{"formula": "clean wurtzite ZnO(10-10)", "case": "ordered monolayer of the sulfonic acid C4H10O3S (R-SO3H → RSO3* + H*, R = butyl, H* on a surface anion), 3.98 molecules per nm², 2 per cell", "xc": "r2SCAN+rVV10 on rev-vdW-DF2 geometries", "remark": "not checked against measurements", "reaction energy per molecule (from the uncoated surface and the gas, negative if favourable) [eV]": -3.07}
{"formula": "amorphous SiO2 with 4.1 OH per nm²", "case": "band of the O-H stretch of weakly hydrogen-bonded OH bonded to Si (one mode per cell) at the reacting site before the step O-H* + O-Ru(EtCp)* → (O)2Ru* + EtCpH (earlier: Ru(EtCp)(dmpd) binds at O-H and loses dmpd as Hdmpd; dmpd = 2,4-dimethylpentadienyl), 1.5 nm² cell", "xc": "DFT (PBEsol)", "remark": "such values missed their lab check in r2SCAN+rVV10; one small patch, and a learned potential made the glass", "harmonic wavenumber [cm-1]": 3595}
{"formula": "β-Ga2O3", "sg": "C2/m", "case": "F on O's site next to a vacancy of Ga, on the Ga site with 4 O neighbours at a mean 1.84 Å and the O site with 3 Ga neighbours at a mean 1.91 Å, net spin 3 μB at charge +1 and 2 μB at charge 0, in a metastable form at charge +1", "xc": "HSE06 + one-dimensional multiphonon theory", "remark": "the carrier changes its orbital on the way; the host also self-traps holes; from an extrapolated curve; such values missed their lab check badly, and real capture can be far faster", "direct multiphonon capture cross-section at 300 K (hole capture at charge 0) [cm²]": 6.9e-16, "direct multiphonon capture cross-section at 150 K (hole capture at charge 0) [cm²]": 5.5e-16, "direct multiphonon capture cross-section at 450 K (hole capture at charge 0) [cm²]": 8.2e-16, "direct multiphonon capture coefficient at 300 K (hole capture at charge 0) [cm³/s]": 4.2e-09, "activation energy of the capture cross-section near 300 K (hole capture at charge 0) [eV]": 0.01}
{"formula": "amorphous In-Zn mixed oxide with a molar In-to-Zn ratio of 1:5", "case": "Zn atom (bonded to 4 O; 3.28 Å from the defect) at an O vacancy holding two H (charge +2; as one H on metal and a hydroxyl; the missing O was bonded to 2 In and 2 Zn; nearest metals Zn at 1.9 Å, Zn at 1.9 Å, In at 2.6 Å, In at 2.9 Å and Zn at 3.3 Å)", "xc": "r2SCAN meta-GGA", "remark": "such values missed their lab check; a learned potential made the glass", "quadrupole coupling C_Q of ⁶⁷Zn [MHz]": 14.7, "field-gradient asymmetry η": 0.38}